At the r²SCAN level, magnesium gallium arsenide (Mg2GaAs) in Cm shows a dNN(Ga–Ga) of 2.44 Å, a nearest-neighbour bond length d(Mg–As) of 2.57 Å and a nearest-neighbour bond length d(Mg–Ga) of 2.71 Å. At the r2SCAN+rVV10 level, lanthanum tin chloride (La7SnCl12) in R-3 shows a nearest-neighbour bond length d(La–Cl) of 2.91 Å and a nearest-neighbour bond length d(La–Sn) of 3.23 Å. At the r2SCAN+U level, cesium plutonium fluoride (CsPu2F7) in Cmmm shows a nearest-neighbour bond length d(Pu–F) of 2.29 Å and a nearest-neighbour bond length d(Cs–F) of 3.22 Å. According to r²SCAN, iron iridium arsenide (FeIrAs6) in C2/m has a nearest-neighbour bond length d(Fe–As) of 2.37 Å and a nearest-neighbour bond length d(Ir–As) of 2.43 Å. According to r²SCAN, Ca3Pt3Al8 intermetallic in C2/m has a nearest-neighbour bond length d(Pt–Al) of 2.53 Å and a nearest-neighbour bond length d(Ca–Al) of 2.98 Å. At the r²SCAN level, calcium gadolinium osmium oxide (Ca2GdOsO6) in C2/m shows a nearest-neighbour bond length d(Os–O) of 1.96 Å, a nearest-neighbour bond length d(Gd–O) of 2.24 Å and a nearest-neighbour bond length d(Ca–O) of 2.35 Å. According to r²SCAN, Ti4CSb2 in I4/mmm has a nearest-neighbour bond length d(Ti–C) of 2.09 Å and a nearest-neighbour bond length d(Ti–Sb) of 2.86 Å. According to r²SCAN, NaMnO4 in P21/c has a nearest-neighbour bond length d(Mn–O) of 1.59 Å and a nearest-neighbour bond length d(Na–O) of 2.34 Å. At the r²SCAN level, ScHf4In in Cmmm shows a dNN(Hf–Hf) of 3.04 Å and a nearest-neighbour bond length d(Sc–In) of 3.09 Å. According to r2SCAN+rVV10, TlIBr5 in P-1 has a nearest-neighbour bond length d(Tl–Br) of 2.51 Å and a nearest-neighbour bond length d(I–Br) of 2.69 Å. According to r²SCAN, hafnium zirconium indium carbide (HfZr2InC) in P4/mmm has a nearest-neighbour bond length d(Hf–C) of 2.24 Å, a nearest-neighbour bond length d(Zr–C) of 2.29 Å and a nearest-neighbour bond length d(Zr–In) of 3.20 Å. According to r²SCAN, La6IrAg5 in Cmmm has a nearest-neighbour bond length d(La–Ir) of 3.07 Å and a nearest-neighbour bond length d(La–Ag) of 3.16 Å. At the r²SCAN level, thallium silver fluoride (Tl3AgF6) in C2/m shows a nearest-neighbour bond length d(Tl–F) of 2.17 Å and a nearest-neighbour bond length d(Ag–F) of 2.38 Å. According to r²SCAN, RaCoCm2S5 in I4/mcm has a nearest-neighbour bond length d(Co–S) of 2.26 Å, a closest curium–sulfur separation of 2.78 Å and a nearest-neighbour bond length d(Ra–S) of 3.40 Å. According to r2SCAN+rVV10, TeSe3O in P1 has a nearest-neighbour bond length d(Te–O) of 1.87 Å, a dNN(Se–Se) of 2.30 Å and a nearest-neighbour bond length d(Te–Se) of 2.42 Å. According to r2SCAN+rVV10, Cu3GeTe4 in I-42m has a nearest-neighbour bond length d(Cu–Te) of 2.53 Å and a nearest-neighbour bond length d(Ge–Te) of 2.63 Å. At the r²SCAN level, CaCuAg2Al2 intermetallic in Cmmm shows a nearest-neighbour bond length d(Cu–Al) of 2.50 Å, a nearest-neighbour bond length d(Ag–Al) of 2.70 Å and a nearest-neighbour bond length d(Ca–Al) of 3.19 Å. According to r²SCAN, HfTi2 intermetallic in Cmcm has a dNN(Ti–Ti) of 2.89 Å and a nearest-neighbour bond length d(Hf–Ti) of 2.96 Å. According to r²SCAN, cobalt rhodium sulfide (Co3RhS6) in R-3 has a nearest-neighbour bond length d(Co–S) of 2.23 Å and a nearest-neighbour bond length d(Rh–S) of 2.38 Å. At the r2SCAN+U level, barium iron rhodium oxide (BaFeRhO6) in P312 shows a nearest-neighbour bond length d(Fe–O) of 1.86 Å, a nearest-neighbour bond length d(Rh–O) of 1.94 Å and a nearest-neighbour bond length d(Ba–O) of 2.67 Å. At the r2SCAN+rVV10 level, sodium mercury gold bromide (Na2HgAuBr6) in P1 shows a nearest-neighbour bond length d(Hg–Br) of 2.51 Å, a nearest-neighbour bond length d(Au–Br) of 2.57 Å and a nearest-neighbour bond length d(Na–Br) of 2.87 Å. According to r²SCAN, La4GeSiN in Cmcm has a nearest-neighbour bond length d(La–N) of 2.46 Å, a nearest-neighbour bond length d(La–Si) of 3.01 Å and a nearest-neighbour bond length d(La–Ge) of 3.13 Å. At the r²SCAN level, rubidium thallium gallium fluoride (RbTlGa2F8) in I-4 shows a nearest-neighbour bond length d(Ga–F) of 1.78 Å, a nearest-neighbour bond length d(Rb–F) of 2.81 Å and a nearest-neighbour bond length d(Tl–F) of 2.81 Å. At the r²SCAN level, barium platinum zinc germanide (BaPtZn2Ge) in I4mm shows a nearest-neighbour bond length d(Pt–Ge) of 2.54 Å, a nearest-neighbour bond length d(Pt–Zn) of 2.62 Å and a nearest-neighbour bond length d(Ba–Ge) of 3.41 Å. According to r²SCAN, SmNi2Si2 in I4/mmm has a nearest-neighbour bond length d(Ni–Si) of 2.30 Å and a nearest-neighbour bond length d(Sm–Si) of 3.09 Å. At the r²SCAN level, YAuGa intermetallic in Imm2 shows a nearest-neighbour bond length d(Au–Ga) of 2.61 Å, a nearest-neighbour bond length d(Y–Ga) of 3.05 Å and a nearest-neighbour bond length d(Y–Au) of 3.08 Å. At the r²SCAN level, sodium cadmium rhodium oxide (Na3Cd2RhO6) in C2/m shows a nearest-neighbour bond length d(Rh–O) of 1.97 Å, a nearest-neighbour bond length d(Cd–O) of 2.29 Å and a nearest-neighbour bond length d(Na–O) of 2.32 Å. According to r²SCAN, Mg2ZrIn in P4/mmm has a dNN(Mg–Mg) of 3.08 Å and a nearest-neighbour bond length d(Zr–In) of 3.08 Å. At the r²SCAN level, Ca2PdAu3In2 intermetallic in P3m1 shows a nearest-neighbour bond length d(Pd–In) of 2.77 Å, a nearest-neighbour bond length d(Au–In) of 2.85 Å, a nearest-neighbour bond length d(Ca–Pd) of 3.00 Å and a nearest-neighbour bond length d(Ca–Au) of 3.04 Å. At the r2SCAN+rVV10 level, (H3O)(HF)F in P21/c shows a nearest-neighbour bond length d(O–H) of 1.00 Å and a nearest-neighbour bond length d(H–F) of 1.01 Å. According to r²SCAN, WRh3Pt intermetallic in P-1 has a dNN(Rh–Rh) of 2.65 Å, a nearest-neighbour bond length d(W–Rh) of 2.67 Å and a nearest-neighbour bond length d(W–Pt) of 2.68 Å. According to r²SCAN, Y5CuAg4 intermetallic in P4/mmm has a nearest-neighbour bond length d(Y–Cu) of 3.04 Å and a nearest-neighbour bond length d(Y–Ag) of 3.13 Å.